DFT results

| Crystal | Space group | Functional | Result |
|---|---|---|---|
| CoSeO4·5H2O | P-1, no. 2 | r2SCAN+U+rVV10 shifted to the HSE06 gap | direct-transition absorption onset at α = 1 × 10⁴ cm⁻¹ 5.43 eV; theoretical absorption onset relative to the band gap 0.96 eV; direct-transition absorption onset at α = 10 × 10⁴ cm⁻¹ 6.39 eV; direct optical absorption coefficient α at λ = 589 nm 0.00 per μm; photovoltaic efficiency limit of a 0.5 μm film from direct optical transitions 0.0 % |
| CsAg2Sc3Se6 | C2/m, no. 12 | r2SCAN+rVV10 | hole effective mass along b 0.30 m_0; effective hole mass along a direction 15° from the a axis 0.68 m_0; valence-band hole effective mass at an angle of 15° to the reciprocal axis c* 1.4 m_0 |
| MgZr3Ti2 | P4/mmm, no. 123 | r²SCAN | product of resistivity and electron mean free path along the least favourable axis 27.5 ×10⁻¹⁶ Ω m² |
| Mg2BiSe | R-3m, no. 166 | r²SCAN | partial DOS of Bi 6s states at EF per eV and Bi atom 0.011; partial DOS of Bi 6p states at EF per eV and Bi atom 0.82; partial DOS of Se 4p states at EF per eV and Se atom 0.016 |